{"formula": "PtAuScMg", "sg": "P4mm", "xc": "TM", "volume [Å³ per atom]": 17}
{"formula": "Pd2K4S5O", "sg": "Cm", "xc": "optPBE-vdW", "energy of mixing from K2PdO3 and K2PdS3 in the C2/m structure [meV/atom]": 30.74}
{"formula": "Ga4InN5", "sg": "R3m", "xc": "HSE06", "remark": "without LO-TO splitting", "highest zone-center phonon [cm⁻¹]": 747}
{"formula": "LuCu4In", "sg": "F-43m", "case": "+3.6% biaxial strain in the (001) plane", "xc": "r2SCAN", "remark": "without LO-TO splitting", "highest zone-center phonon [cm⁻¹]": 258}
{"formula": "Zn3Pt2Mg", "sg": "P6/mmm", "xc": "PET-OMat-S (machine-learned potential)", "volume [Å³ per atom]": 17}
{"formula": "potassium metaniobate (KNbO3)", "sg": "P4mm", "case": "-1% uniaxial deformation along [001]", "observed": "unstrained KNbO3 (Amm2): electronic permittivity = 4.69, refractive index = 2.2 (single crystal, at 633 nm); unstrained KNbO3 (orthorhombic, Amm2): size of the birefringence = 0.1323 (single crystal, at 1064 nm)", "xc": "r2SCAN", "lowest optical phonon at the zone centre (negative if imaginary) [cm⁻¹]": -143.9, "mean electronic relative permittivity": 5.179, "long-wavelength refractive index (mean over directions)": 2.276, "birefringence (extraordinary less ordinary index)": -0.195}
{"formula": "RhPt3Ca2", "sg": "R-3m", "xc": "mBEEF", "density of states within about 0.2 eV of the Fermi level [states/eV per atom]": 0.381}
{"formula": "In3P2As", "sg": "Imm2", "xc": "LDA", "volume [Å³ per atom]": 25}
{"formula": "epsilon-FeSi-type nickel monosilicide", "xc": "LDA", "remark": "doubtful: the average over energy may be far from the value at the Fermi level itself, and can even change the other way", "density of states within about 0.2 eV of the Fermi level [states/eV per atom]": 0.322}
{"formula": "MgSbSe2I", "sg": "C2/m", "case": "+1.6% uniaxial strain along [100]", "xc": "HISS", "calculated smallest direct gap [eV]": 2.223}
{"formula": "NbTa2MoC4", "sg": "P4/mmm", "xc": "SevenNet-l3i5 (machine-learned potential)", "shear modulus (Hill average) [GPa]": 137.0, "Young's modulus (Hill average) [GPa]": 359.3, "elastic constant C11 [GPa]": 499.5, "elastic constant C12 [GPa]": 297.4, "elastic constant C13 [GPa]": 151.3, "elastic constant C33 [GPa]": 660.4}
{"formula": "Li2KBN2", "sg": "I4/mmm", "xc": "PET-OMAD-S+D3(BJ) (machine-learned potential)", "formation energy [eV per atom]": -0.9}